Simulation summary

Formula & Symmetry & Theory & Remark & Resistivity at 300 K [μΩ cm] & expt. \\
\hline
TaRhIr2 & P4/mmm & r²SCAN & - & 8.3 & - \\
Nb2RuAl3 & P63/mmc & GGA-PBEsol & - & 41.7 & - \\
BaSr2Mg & P4/mmm & GGA-PBEsol & - & 59.1 & - \\
AlB2-type TiB2 & P6/mmm & r²SCAN & doubtful: two programs disagree under PBEsol & 6.7 & resistivity = 7 μΩ cm \\